{"formula": "Cu (111)/ML arsenene contact", "xc": "r2SCAN+rVV10", "unrelaxed work of separation [J/m²]": 1.23, "spacing [Å]": 2.28, "work function of the contact [eV]": 4.96, "change of vacuum level on adding the sheet [eV]": -0.605}